{"formula": "Ag9InAl2", "sg": "P4/mmm", "xc": "DFT-r2SCAN", "formation energy [eV per atom]": 0.0}
{"formula": "C36H34N2NiO6", "sg": "P-1", "xc": "r²SCAN+rVV10 shifted to the HSE06 gap", "direct-transition absorption onset at α = 1 × 10⁴ cm⁻¹ [eV]": 2.95, "calculated blueshift of the absorption onset from the bandgap [eV]": 0.29, "direct-transition absorption onset at α = 10 × 10⁴ cm⁻¹ [eV]": 3.00, "linear absorption coefficient (direct transitions, 589 nm) [per μm]": 0.00, "theoretical maximum power conversion efficiency of a 0.5 μm thick solar cell from direct absorption [%]": 4.1}
{"formula": "MgMn4O8", "sg": "P-1", "xc": "r²SCAN+U", "stiffness coefficient c45 [GPa]": 16.5, "stiffness coefficient c46 [GPa]": -7.4, "stiffness coefficient c56 [GPa]": -2.9}
{"formula": "orthorhombic YbCd3O4", "sg": "Cmmm", "xc": "DFT-r2SCAN", "magnetic moment at the Yb site [μ_B]": 0.41}
{"formula": "Ba2AuGa", "sg": "R3m", "xc": "r²SCAN+rVV10", "logarithmic volume derivative of the magnetic moment": -4.50, "incompressibility K [GPa]": 13.6}
{"formula": "hexagonal Y3PdAl5", "sg": "P-62m", "xc": "DFT-r2SCAN", "L* value": 78, "CIELAB a*": -1, "CIE 1976 b* coordinate": 1, "C*": 2}
{"formula": "UBrCl2", "sg": "Cmcm", "xc": "r²SCAN+rVV10", "Cl 3p-band center vs. VBM (occupied states) [eV]": -4.81}
{"formula": "hexagonal Y3Ag3Ge2Si", "sg": "P-62m", "xc": "DFT-r2SCAN", "ε2^inter(0.5 eV)": 14, "ε2^inter(0.75 eV)": 13, "ε2^inter(1 eV)": 21, "ε2^inter(1.25 eV)": 24, "ε2^inter(1.5 eV)": 21, "ε2^inter(2 eV)": 18}
{"formula": "orthorhombic La3Zn3In2", "sg": "Cmcm", "xc": "DFT-r2SCAN", "stiffness coefficient c44 [GPa]": 18.8, "stiffness coefficient c55 [GPa]": 45.7, "stiffness coefficient c66 [GPa]": 27.4}
{"formula": "tetragonal Ni3CuZn2", "sg": "P4/mmm", "xc": "DFT-r2SCAN", "remark": "elastically unstable", "ρ_calc [g/cm³]": 9.06}
{"formula": "monoclinic C2H6Ag2N12", "sg": "C2/c", "xc": "r²SCAN+rVV10", "avg. Bader vol. (Ag) [Å^3]": 19.7, "avg. Bader vol. (C) [Å^3]": 5.1, "avg. Bader vol. (N) [Å^3]": 12.5, "avg. Bader vol. (H) [Å^3]": 3.6}
{"formula": "tetragonal CoNi2Pt", "sg": "P4/mmm", "xc": "DFT-r2SCAN", "absorption cross section per particle volume (C_abs/V) for a small sphere immersed in water, 400 to 700 nm [μm²/μm³]": 11, "absorption cross section per particle volume (C_abs/V) for a small sphere immersed in water, 700 to 1350 nm [μm²/μm³]": 4.0}